First-principles data

When a shorted capacitor of polar (Pca21) Hf0.5Zr0.5O2 (001) between W(110) electrodes (8 cation planes thick, ordered alloy, bcc W strained to fit the film, single domain, polarization counted from cubic fluorite, with Si in place of all the outermost cations at its top interface, polarized away from the top interface) is calculated with HSE06 band edges on the r2SCAN+rVV10 line-up (remark: this method missed its lab check; an interface reacted), the n-type Schottky barrier with polarisation pointing away from the interface is 2.15 eV, the electron Schottky barrier height with polarization pointing toward the interface is 2.45 eV, the hole barrier Φ<sub>h</sub> at the interface with negative bound polarization charge is 3.69 eV and the Schottky barrier for holes Φ<sub>Bp</sub> (P toward the contact) is 3.40 eV.

We ran PBEsol with a finer k-mesh on r2SCAN+rVV10 geometries on a shorted capacitor of polar (Pca21) Hf0.5Zr0.5O2 (001) between Ti-ended TiN(111) electrodes (6 cation planes thick, ordered alloy, rock-salt TiN strained to fit the film, abrupt single-domain model, polarization counted from cubic fluorite) (remark: the same calculation in HSE06 missed its lab check; the film is so thin that its interfaces distort its middle; the film became distorted at an interface) and found that its n-type Schottky barrier with polarisation pointing away from the interface is 0.66 eV, its electron Schottky barrier height with polarization pointing toward the interface is 0.36 eV, its hole barrier Φ<sub>h</sub> at the interface with negative bound polarization charge is 3.30 eV and its Schottky barrier for holes Φ<sub>Bp</sub> (P toward the contact) is 3.59 eV.

When a metal-ferroelectric-metal stack of (001)-oriented P4mm PbTiO<sub>3</sub> and V(001) electrodes at zero bias (17 cation planes thick, ending in PbO, bcc V strained to fit the film, abrupt single-domain model) is calculated with RPBE on r2SCAN+rVV10 geometries (remark: the same calculation in HSE06 missed its lab check; the electrode is strained by up to 7.9%; carriers spilled into the film in r2SCAN+rVV10, so barriers and fields reflect a pinned band edge, not the interface), the n-type Schottky barrier with polarisation pointing away from the interface is 0.01 eV, the electron Schottky barrier height with polarization pointing toward the interface is 0.05 eV, the hole barrier Φ<sub>h</sub> at the interface with negative bound polarization charge is 1.79 eV and the Schottky barrier for holes Φ<sub>Bp</sub> (P toward the contact) is 1.75 eV.

When a shorted capacitor of wurtzite AlN (0001) between SrO-ended SrMoO3(001) electrodes (8 cation planes thick, cubic perovskite SrMoO3 strained to fit the film, single domain) is calculated with PBEsol on r2SCAN+rVV10 geometries (remark: the same calculation in HSE06 missed its lab check; an electrode reconstructed; an interface reacted; sensitive to spin), the n-type Schottky barrier with polarisation pointing away from the interface is 3.51 eV, the electron Schottky barrier height with polarization pointing toward the interface is 0.30 eV, the hole barrier Φ<sub>h</sub> at the interface with negative bound polarization charge is 0.59 eV and the Schottky barrier for holes Φ<sub>Bp</sub> (P toward the contact) is 3.79 eV.

When a TiC(001)/P4mm-BaTiO<sub>3</sub>(001)/TiC(001) capacitor under short-circuit boundary conditions (17 cation planes thick, ending in BaO, rock-salt TiC strained to fit the film, abrupt single-domain model) is calculated with RPBE on r2SCAN+rVV10 geometries (remark: the same calculation in HSE06 missed its lab check; the electrode is strained by up to 8.2%; carriers spilled into the film in r2SCAN+rVV10, so barriers and fields reflect a pinned band edge, not the interface), the n-type Schottky barrier with polarisation pointing away from the interface is -0.19 eV, the electron Schottky barrier height with polarization pointing toward the interface is 0.03 eV, the hole barrier Φ<sub>h</sub> at the interface with negative bound polarization charge is 2.11 eV and the Schottky barrier for holes Φ<sub>Bp</sub> (P toward the contact) is 1.89 eV.

We ran r2SCAN+rVV10 on a polar o-phase (Pca21) ZrO<sub>2</sub> (111) layer between two grounded Si-terminated NiSi<sub>2</sub> (111) contacts (6 cation planes thick, fluorite-type NiSi2 strained to fit the film, abrupt single-domain model, polarization counted from cubic fluorite) (remark: the same calculation in HSE06 missed its lab check; the electrode is strained by up to 5.6%) and found that its n-type Schottky barrier with polarisation pointing away from the interface is 0.86 eV, its electron Schottky barrier height with polarization pointing toward the interface is 1.26 eV, its hole barrier Φ<sub>h</sub> at the interface with negative bound polarization charge is 3.55 eV and its Schottky barrier for holes Φ<sub>Bp</sub> (P toward the contact) is 3.14 eV.

When a ferroelectric o-phase (Pca21) ZrO<sub>2</sub> (001) layer between two grounded Ti-terminated TiN (111) contacts (6 cation planes thick, rock-salt TiN strained to fit the film, abrupt single-domain model, polarization counted from cubic fluorite) is calculated with HSE06 band edges on the r2SCAN+rVV10 line-up (remark: this method missed its lab check; the film is so thin that its interfaces distort its middle), the n-type Schottky barrier with polarisation pointing away from the interface is 1.05 eV, the electron Schottky barrier height with polarization pointing toward the interface is 0.76 eV, the hole barrier Φ<sub>h</sub> at the interface with negative bound polarization charge is 4.43 eV and the Schottky barrier for holes Φ<sub>Bp</sub> (P toward the contact) is 4.73 eV.

When a shorted capacitor of tetragonal (P4mm) BaTiO3 (001) between RuO2-ended SrRuO3(001) electrodes (9 cation planes thick, ending in BaO, cubic perovskite SrRuO3 strained to fit the film, abrupt single-domain model, polarity named as it started) is calculated with LDA on r2SCAN+rVV10 geometries (remark: the same calculation in HSE06 missed its lab check; the film is so thin that its interfaces distort its middle; the film lost most of its polarization as it relaxed), the n-type Schottky barrier with polarisation pointing away from the interface is 0.42 eV, the electron Schottky barrier height with polarization pointing toward the interface is 0.36 eV, the hole barrier Φ<sub>h</sub> at the interface with negative bound polarization charge is 1.31 eV and the Schottky barrier for holes Φ<sub>Bp</sub> (P toward the contact) is 1.37 eV.